Simulation summary

In_Hf defect near the interface between amorphous HfO2 and the amorphous In2O3 beneath it, 5.4 Å into the amorphous HfO2 from interface 1, at a site bonded to 7 O | r²SCAN (remark: one site in one model; shallow levels aren't counted; includes a wider rearrangement of the stack) | stable charge with the Fermi level at the VBM of amorphous In2O3: 1 e | stable charge with the Fermi level at the CBM of amorphous In2O3: -1 e